Calculated properties

Within r2SCAN+U fit to orders, Monte Carlo, LiNi2FeO4 in I4/mmm, #139 is found to have a Néel point from a spin-model fit to magnetic orders of 289 K.
Within r2SCAN+U fit to orders, Monte Carlo, Na2NiPdF6 in Pc, #7 (transition: Néel) is found to have a Néel point from a spin-model fit to magnetic orders of 245 K.
CoFeF6 in P2/m, #10 was studied in r2SCAN+U fit to orders, Monte Carlo, where its Néel point from a spin-model fit to magnetic orders equals 558 K.
Within r2SCAN+U fit to orders, Monte Carlo, K3Fe2F7 in I4/mmm is found to have a Néel point from a spin-model fit to magnetic orders of 69 K.
LaAc3Fe4O12 in P42/nmc, #137 (transition: Néel) was studied in r2SCAN+U fit to orders, Monte Carlo, where its Néel point from a spin-model fit to magnetic orders equals 658 K.
In experiments on Rb3Mn2Cl7 (I4/mmm), the Néel temperature is 64.5 K (Sr3Ti2O7 type, three-dimensional ordering, approximate). Rb3Mn2Cl7 in I4/mmm was studied in r2SCAN+U fit to orders, Monte Carlo, where its Néel point from a spin-model fit to magnetic orders equals 58 K.
AgFe2OF5 in Imm2, #44 (transition: Néel) was studied in r2SCAN+U fit to orders, Monte Carlo, where its Néel point from a spin-model fit to magnetic orders equals 439 K.
Experimentally, MnF2 (P42/mnm) has a Néel temperature of 66.9 K. Within r2SCAN+U fit to orders, Monte Carlo, rutile manganese difluoride is found to have a Néel point from a spin-model fit to magnetic orders of 58 K.
Within r2SCAN+rVV10 fit to orders, Monte Carlo, ordered MnSe0.5S0.5 in P-6m2, #187 (transition: Néel) is found to have a Néel point from a spin-model fit to magnetic orders of 544 K.
Within r2SCAN fit to orders, Monte Carlo, Cs2NaFe3O6 in C2 (transition: Néel) is found to have a Néel point from a spin-model fit to magnetic orders of 1220 K.
Within r2SCAN fit to orders, Monte Carlo, Na2RuTaO6 in P21/c, #14 (transition: Néel) is found to have a Néel point from a spin-model fit to magnetic orders of 201 K.
Within r2SCAN+U+rVV10 fit to orders, Monte Carlo, Cs2Cr2Cl5F in Cc, #9 (transition: Néel) is found to have a Néel point from a spin-model fit to magnetic orders of 89 K.